crystal; case; functional; shortest C-Cu distance from the solute [Å]; Bader charge on the C solute atom [e]; site volume of the C solute from Voronoi tessellation [Å^3]
C at the Σ13 (431)[-111] symmetric tilt grain boundary in fcc Cu; preferred segregation site, areal solute density 1/0.98 nm⁻²; DFT (r2SCAN); 1.95; -1.01; 7.9